Calculated properties

| compound | space group | theory | lowest q = 0 optical phonon frequency ν_opt (minus sign if imaginary) [cm-1] | orientationally averaged electronic relative permittivity εr,∞ | static refractive index n(0) averaged over directions | birefringence Δn (ne − no) |
|---|---|---|---|---|---|---|
| tetragonal Al2Ga3N5 | I-4m2, #119 | DFT (PBE) | 134.9 | 5.403 | 2.324 | -0.010 |